First-principles data

With GGA-PBEsol, we obtain for LaCoSb2 [P4/nmm] a formation enthalpy of -0.7 eV atom⁻¹.
Calculations on Ni9Co3Fe4 [R-3m] with GGA-PBEsol yield a lattice parameter along the a axis of 4.925 Å and a c-axis length of 24.18 Å.
With GGA-PBEsol, we obtain for the (110) facet of Ga2PdRu [Fm-3m] (6.4 Å thick) a surface energy of 1.4 J/m².
With AM05, we obtain for the (100) surface of PdAuAg4 [C2/m] (17.0 Å film) a density of electronic states g(E) within roughly 0.2 eV on either side of the Fermi level of 0.271 states/eV per atom.